DLPNO-CCSD(T)/CBS//B3LYP-D4 plus ωB97M-V/SMD solvation run on Si–O bond scission by aqueous HF in the presence of H3O⁺ for the SiH3–OSiH3 cluster model of hydrogen silsesquioxane (HSQ), 3 further explicit waters, etchant at 1 mol/L, its parts already together, associative path (remark: this method missed its lab check; in ωB97M-V/SMD it lies below a neighboring minimum, so is no barrier from that side) finished: ΔG_TS1 vs. isolated reactants (Si–F bond making plus 2 H transfers, T = 25 °C) = 62.2 kJ/mol, G_rel of the 2nd TS (H transfer, 25 °C, reference: reactants at infinite separation) = 54.9 kJ/mol
ωB97M-V//ωB97X-D3(BJ) run on gaseous In(CF3)3, name: tris(trifluoromethyl)indium finished: excess-electron orbital RMS radius (optimised anion) = 1.9 Å
DFT-r2SCAN run on P-for-Si substitution at the CSL interface of tetragonal WSi2(110) and TiN(111) (Ti-terminated), substituting on the most open Si site, one solute atom per 0.71 nm², matched at 4:9 surface cells, rotated by 0.2°, TiN strained by 1.2% and 0.4% (remark: not checked against measurements; an idealized interface, with no sites tried inside the TiN) finished: energy change on moving the solute from a substitutional site in bulk WSi2 to the segregation site = -0.33 eV
HSE06 on r2SCAN geometries run on amorphous In-Ga-Zn oxide (In:Ga:Zn = 5:1:6), In atom (bonded to 6 O; 2.58 Å from the defect) at interstitial H (charge +1; as a hydroxyl; nearest metals Zn at 2.2 Å, Zn at 2.5 Å, In at 2.6 Å, In at 2.7 Å and Ga at 2.9 Å) (remark: such values missed their lab check, which had only other elements; a learned potential made the glass) finished: ¹¹⁵In NQCC (C_Q) = -197 MHz